1. Mo1 Nb2 Se8 W1 (Pm, #6): optB88-vdW (remark: doubtful: it includes the strain energy of another functional's geometry) energy of mixing from NbMoSe4 and NbWSe4 in the R3m structure -1.016 meV/atom